Computed values

| compound | symmetry | system | functional | remark | result |
|---|---|---|---|---|---|
| monoclinic zirconium(IV) oxide | P21/c | nearest-neighbor N_O–H_i pair, charge -1, spin 1/2, on the O site with 3 Zr at a mean 2.09 Å, about C1 symmetry, nucleus: Zr with 7 O at 2.05 to 2.30 Å, 5.77 Å from the atom with the most spin | HSE06 | hardly checked against measurements for such a metal; this charge is never the stable one; the orbital term is left out, and may be large; the isotropic part lacks core polarization | b(⁹¹Zr) (axial hf coupling, A∥ = a + 2b) 0.46 MHz |
| Cl atom elimination upon electron attachment to isolated AlCl2(NH3) yielding AlCl(NH3)⁻ as fragments held weakly together | - | - | ωB97M-V//ωB97X-D3(BJ) | not checked against measurements | thermodynamic threshold energy at 0 K 3.76 eV |
| the reaction CH3N* → CH3* + N* on Hf/N-terminated HfN(100) | - | - | rev-vdW-DF2 | not checked against measurements; the program warned about an electronic state | energy change of the surface reaction, each species adsorbed on its own 0.51 eV |
| clean monoclinic WO3(001) | - | ordered monolayer of the thiol C12H23F3S (R-SH → RS* + H*, R = 12,12,12-trifluorododecyl, H* on a surface anion), coverage 1.84 molecules nm⁻², 1 per surface cell | BEEF-vdW on rev-vdW-DF2 geometries | not checked against measurements; protons moved, so the layer isn't quite the equation's product | reaction energy per molecule relative to the uncoated surface and gas-phase molecules (negative = favorable) -1.38 eV |
| amorphous Si28B6P4O75 (BPSG, 3 B : 2 P : 14 Si) | - | one H2 molecule, at the bottleneck window of one cell, a ring made up of 7 Si, 1 B, 3 P and 11 O, centered 2.42 Å from the nearest atom of the guest-free glass, shortest contact r(H···O) = 2.25 Å | r2SCAN on r2SCAN+rVV10 geometries | not checked against measurements; the glass is a bond-switching model | percolation barrier for permeation through the glass, measured from the free gas 0.21 eV; energy barrier for diffusion along the easiest path through the glass (highest point minus lowest-energy site) 0.28 eV |
| gas-phase reaction Si(NHtBu)(OMe)3 → Si(NH2)(OMe)3 + Me2C=CH2 | - | - | ωB97M(2)//PBE0-D3(BJ) | not checked against measurements | reaction enthalpy at 298 K 68.4 kJ mol⁻¹ |
| (110) surface of body-centered cubic tungsten with 7.9 nitrogen atoms per square nanometer randomly deposited and then annealed | - | mean of 2 realizations, slab cross-section 114 Å² | PBEsol+SOC + Boltzmann transport | the same calculation in r2SCAN missed its lab check | drift-momentum loss fraction 1 − p on electron scattering (specular = 0) 0.630; direction-averaged (ρ − ρ_bulk)·d per surface of a thick film 9.92 μΩ cm nm; excess resistivity × film thickness per surface, thick-film limit, for current flow along [001] 11.96 μΩ cm nm; excess resistivity × film thickness per surface, thick-film limit, for current flow along [1-10] 7.88 μΩ cm nm |
| beta-Si3N4 | P63/m | C on Si's site, charge -2, C relaxed off the site, no free-carrier scattering, averaged over directions | r2SCAN + T-matrix and Boltzmann transport | this method missed its lab check on dopants that give free carriers; the defect's scattering is probably a little low; this method makes the pure crystal's conductivity far too high; a defect's relative effect may be much too large | number density of defects degrading the 300 K lattice thermal conductivity by 10% 8.9e+18 cm^-3; number density of defects degrading the 300 K lattice thermal conductivity by 50% 1.4e+20 cm^-3 |
| F-atom loss on electron ionization of gaseous RuHF3 (products: RuHF2⁺ + F + 2 e⁻) | - | - | ωB97M-V//ωB97X-D3(BJ) | not checked against measurements; a ground state's spin is unsure | thermodynamic threshold energy at 0 K 13.77 eV |
| gas-phase PO⁺ production via e⁻ + PO(OH) → PO⁺ + OH + 2e⁻ | - | - | ωB97M-V//ωB97X-D3(BJ) | not checked against measurements | thermodynamic threshold energy at 0 K 13.10 eV |
| O-site F in an o-phase Hf0.5Zr0.5O2 capacitor with W(001) top and bottom electrodes | - | N = 7.5×10¹³ cm⁻², 2.2 Å from the electrode's outermost plane at interface 2, site with 1 W and 2 Zr bonds | PBEsol | one site in one model; includes a wider rearrangement of the stack; not checked against measurements | defect formation energy at the electrode Fermi level, referenced to F2 and O2 molecules 0.27 eV |
| In-Ga-Zn oxide (amorphous, 3:1:1 metal atomic ratio) | - | O atom (bonded to 3 In and 1 Zn; 3.06 Å from the defect) at an O vacancy holding one H (charge -1; as H on metal; the missing O was bonded to 3 In and 1 Ga; nearest metals Ga at 1.7 Å, In at 2.4 Å, In at 2.6 Å, In at 2.9 Å and In at 3.4 Å) | r2SCAN | such values missed their lab check; a learned potential made the glass; it may ionize in a larger cell; metals trap two of the electrons, and in HSE06 such forms are almost never as stable as charge +1; includes a lasting rearrangement of the glass | ¹⁷O C_Q -2.37 MHz; EFG tensor asymmetry 0.61 |
| CsCl-structured RuSi(110) with 1 F adatom/cell | - | periodic surface cell of 96 Å² | LAK + Boltzmann transport | the same calculation in r2SCAN missed its lab check on pure metals; a wider cell would probably scatter more | drift-momentum loss fraction 1 − p on electron scattering (specular = 0) 0.358; direction-averaged (ρ − ρ_bulk)·d per surface of a thick film 11.57 μΩ cm nm; excess resistivity × film thickness per surface, thick-film limit, for current flow along [001] 7.39 μΩ cm nm; excess resistivity × film thickness per surface, thick-film limit, for current flow along [1-10] 15.85 μΩ cm nm; diffuse scattering cross section per defect 6.6 Å²; rise in ρd above the clean-surface value, normalised to one defect per nm² 2.12 μΩ cm nm |
| otherwise H-terminated 4H-SiC(000-1) with bilayer steps | - | reaction GeH4(g) → GeH3* + H* (dissociative adsorption; GeH3 goes to the C atom and H to the Si atom) at an atom of a step's edge and a top atom bonded to it (bare Si and bare C), 2.62 nm² surface cell | HSE06-D3(BJ)//r2SCAN+rVV10 | r2SCAN+rVV10 missed its lab check on barriers | activation energy with respect to the adsorbed reactant 0.30 eV; ETS − E(separated reactants) -0.21 eV; reverse reaction barrier 2.88 eV; energetic span δE, max(Ej − Ei) with state j after state i 0.30 eV |
| [Bi(H2O)8]³⁺(aq) + C3H3N2⁻(aq) ⇌ [Bi(C3H4N2)(OH)(H2O)4]²⁺(aq) + 3 H2O | - | ligand, in any protonation state: pyrazole | PBE0-D3(BJ)/SMD//B3LYP-D4 with 12 explicit outer waters | the same calculation in ωB97M-V/SMD missed its lab check; the method's mean absolute error on like measurements is 2.2 log units | base-10 logarithm of the binding constant K at 25 °C 13.3 |
| F⁻-facilitated Si–Si hydrolysis step in aqueous silicon etching (cluster model Si(SiH3)2(OH)-SiH3) | - | 3 more waters included explicitly, 1 mol dm⁻³ etchant, proceeds directly with no adduct | r2SCAN-D4/SMD//B3LYP-D4 | this method missed its lab check | Gibbs free energy of the reactant complex relative to the separated reactants at 25 °C 9.2 kJ mol⁻¹; free-energy barrier from the infinitely separated reactants to the first TS at 25 °C (Si–O bond formation, Si–Si bond rupture and H transfer) 85.0 kJ mol⁻¹; Gibbs free energy change from the separated reactants to the bond-cleaved intermediate bearing a new group on the central atom at 25 °C 61.5 kJ mol⁻¹; Gibbs free energy change from the isolated reactants to the second transition state (hydrogen transfer) at 25 °C 55.4 kJ mol⁻¹; free energy of the product complex with respect to the isolated reactants at 25 °C -64.5 kJ mol⁻¹ |
| the gas-phase reaction SiF3(NEtMe) → SiF3 + NEtMe | - | - | ωB97M(2)//PBE0-D3(BJ) | not checked against measurements | BDE at 298 K 443.4 kJ mol⁻¹ |
| unsupported 6-cation-layer HfO2 (001) slab cleaved from the monoclinic P21/c phase | - | 2×1 cell, bare, doped with 1 Si for Hf per 53 Å² cell, dopants in the second cation layer | LDA on r2SCAN+rVV10 geometries | not checked against measurements | Si incorporation energy with uptake of α-cristobalite SiO2 and release of monoclinic HfO2 1.044 eV per Si; change in vacuum-level discontinuity on dopant incorporation (surface near the dopants minus remote surface) -0.20 eV |
| the reaction SiHN(CH3)2* → SiN(CH3)2* + H* on Si-terminated C49-TiSi2(021) (axes a < c < b) | - | - | optB88-vdW//rev-vdW-DF2 | not checked against measurements | energy change of the surface reaction, each species adsorbed on its own -0.27 eV |
| organosilicate glass (SiCOH) with 25% of its bridges as Si-CH2-Si (Si32C16O48H32 model) | - | reaction Si-O + H2 → Si-H + H-O of one molecule with one Si-O bond, representative scissile bond of 1.63 Å, attacked Si center 4-fold coordinated by O, departing O 2-fold by Si with a bond angle of 128° | r2SCAN on r2SCAN+rVV10 geometries | the same calculation in r2SCAN+rVV10 missed its lab check on reaction energies; the glass is a bond-switching model | ΔE_rxn (vs. free molecule + empty glass, negative = favourable) 1.98 eV |
| InGaZnO4 in the amorphous phase | - | Ga atom (bonded to 4 O; to 5 O without the defect; 2.21 Å from the defect) at an O vacancy (charge 0; the missing O was bonded to 2 Ga and 1 Zn; nearest metals In at 2.1 Å, Zn at 2.1 Å, Ga at 2.2 Å, Ga at 2.9 Å and In at 3.2 Å) | r2SCAN | such values missed their lab check; a learned potential made the glass; the sign means little, as η is near 1 | C_Q (e²qQ/h) of ⁷¹Ga -9.2 MHz; EFG tensor asymmetry 0.92 |
| polar orthorhombic (Pca21) ZrO2 with Gd on 6.25% of the cation sites and Nb on 6.25% of the cation sites | - | stress-free, one quasi-random Zr28Gd2Nb2O64 cell | PBEsol | not checked against measurements | B_VRH 199 GPa; shear modulus (Voigt–Reuss–Hill average) 99 GPa |
| Ga2O3 in the amorphous phase | - | Ga atom (bonded to 4 O at 1.87 to 1.91 Å), defect-free, melt-quenched sample 3 | LAK on r2SCAN geometries | such values missed their lab check; a learned potential made the glass | C_Q (e²qQ/h) of ⁷¹Ga 12.8 MHz |
| gas-phase abstraction TiCpCl3 + SiH3 → TiCpCl2 + SiH3Cl | - | - | PW6B95-D3(BJ)//ωB97X-D3(BJ) | the same calculation in ωB97M-V missed its lab check on activation energies | activation enthalpy at 298 K relative to the separated reactants on the doublet surface -9.7 kJ mol⁻¹ |
| B2 rhodium aluminide | - | - | r2SCAN+SOC + Boltzmann transport | the same calculation in r2SCAN missed its lab check | phonon-limited electrical resistivity at 295 K 4.19 μΩ·cm; phonon-limited electrical resistivity at 373 K 5.52 μΩ·cm; phonon-limited electrical resistivity at 673 K 10.4 μΩ·cm |
| indium-doped wurtzite AlN (8.33% of cation sites) | - | film orientation (0001), -2% biaxial strain, Al44In4N48 simulation cell, one quasi-random structure | r2SCAN+rVV10 | - | ρ 3.846 g/cm³; effective polar phonon frequency perpendicular to c 686 cm⁻¹; effective polar phonon frequency parallel to c 630 cm⁻¹ |
| bond scission in a free CH2FCH2 molecule to form CH2F and CH2 | - | parent molecule: 2-fluoroethyl radical | r2SCAN-D4//ωB97X-D3(BJ) | not checked against measurements | 0 K bond dissociation energy 4.07 eV |
| clean RuAl(110) surface | - | surface Al atom (bonded to 6 Ru and 4 Al, and to W of the adsorbate; 0.1 Å below the adsorbate-free surface's top heavy atom; one of 2 alike) beside reacted WCl6 (split into Cl4W (on Al and Ru) and 2 × Cl (on Al and Ru)), adsorbate coverage of 1.00 per nm² | PBEsol ΔSCF on r2SCAN+rVV10 geometries | its lab check passed, but had no case like this; other products may be lower | Al 2p3/2 BE shift from the substrate signal 0.38 eV |
| wurtzite Al0.75Sc0.25N in which Si replaces 8.33% of the cations and C replaces 8.33% of the anions | - | stress-free, Al32Sc12Si4C4N44 SQS supercell, one configuration | PBEsol | - | longitudinal acoustic velocity along c (open circuit) 9.02 km s⁻¹ |
| interstitial Cu in PSG, P/Si = 0.125 | - | charge q = +1, average of all cells | PBEsol on r2SCAN geometries | not checked against measurements; the glass is a bond-switching model | migration barrier over 10 Å from the lowest-energy site 1.06 eV |
| wurtzite AlN with 8.33% Mg and 8.33% Zr on the cation sublattice | - | stress-free, Al40Mg4Zr4N48 SQS supercell, one configuration | LDA | - | static dielectric constant perpendicular to c at fixed strain 8.95; ε∥(0) for E ∥ c at fixed strain 11.68 |
| V_Ga in free-standing monolayer GaSe | - | - | dielectric-dependent range-separated hybrid r2SCAN | such values missed their lab check | ε(-/2-) − Ev 3.53 eV; Ec − ε(-/2-) 0.21 eV; defect level ε(-1/-2) with respect to the vacuum level -3.26 eV |